DFT results

DFT (PBEsol) run on perovskite phase of BaTiO3, film orientation: (111), biaxial strain: -2%, SG: R3m (remark: not checked against measurements) finished: lowest zone-center optical phonon (20-atom cell, no LO-TO splitting) = 105 cm-1, highest zone-center optical phonon (20-atom cell, no LO-TO splitting) = 788 cm-1
ωB97M(2)//PBE0-D3(BJ) run on the gas-phase reaction SiH2Br2 + H2O → SiHBr2(OH) + H2 finished: reaction enthalpy at 298 K = -94.7 kJ/mol
harmonic transition-state theory on r²SCAN+rVV10//rev-vdW-DF2 run on MoO2(NH2)Cl* + H* → MoO2(NH2)* + HCl* on the Mo/N-terminated β-Mo2N(001) surface (remark: the same calculation in rev-vdW-DF2 missed its lab check on barriers; probably too high; only an estimate, as no saddle converged) finished: log10 of the forward rate constant in s⁻¹ (200 °C, per site at unit coverages) = -13.6, log10 of the forward rate constant in s⁻¹ (300 °C, per site at unit coverages) = -8.5, log10 of the forward rate constant in s⁻¹ (400 °C, per site at unit coverages) = -4.9, log10 of the backward rate constant in s⁻¹ (300 °C, per site at unit coverages) = 13.1
r²SCAN+rVV10 run on nitrogen-doped t-HfO2 (P42/nmc), anion-site dopant fraction 3.12%, compensating oxygen-vacancy fraction 1.56% of O sites, epitaxially matched to polar-phase (001) at +2% in-plane biaxial strain, oriented to minimize its own energy, Hf32O61N2 cell (remark: this method missed its lab check; the tetragonal cell is distorted, and is tetragonal only on average) finished: mean static permittivity (at fixed strain) = 31.1, static permittivity normal to the film (at fixed strain, with its fourfold axis in the film's plane) = 34.7, lowest principal static permittivity (at fixed strain) = 19.6, middle principal static permittivity (at fixed strain) = 32.0, highest principal static permittivity (at fixed strain) = 41.5